First-principles data

amorphous InGaZnO4 quenched at 3 K/ps, O atom (bonded to 3 In and 1 Zn; 3.77 Å from the defect) at an O vacancy holding one H (charge +1; as H on metal; the missing O was bonded to 2 Ga and 1 Zn; nearest metals Ga at 1.8 Å, Ga at 2.0 Å, Zn at 2.7 Å, Zn at 2.9 Å and Zn at 3.2 Å) by r²SCAN (remark: such values missed their lab check; a learned potential made the glass; the sign means little, as η is near 1) -> quadrupole coupling C_Q of ¹⁷O 2.30 MHz, field-gradient asymmetry η 0.94